Simulation summary

We ran HSE on an Au_Ga center in beta-gallia (charge -1, spin 1/2, on the Ga site with 6 O at a mean 2.00 Å, about C1 symmetry, nucleus: O with 3 Ga at 1.85 to 2.08 Å and 1 Au at 2.17 Å, 2.17 Å from the atom with the most spin) and found that its ¹⁷O isotropic hyperfine coupling constant is -62.8 MHz, its electron–nuclear dipolar coupling constant T for ¹⁷O (A∥ = A_iso + 2T) is -17.8 MHz, its ¹⁷O C_Q is -1.94 MHz, its η_Q is 0.51, its spin density integrated over the atom's Voronoi cell is 0.104 electrons and its atomic s spin population ρ_s (PAW sphere) is 0.008 electrons.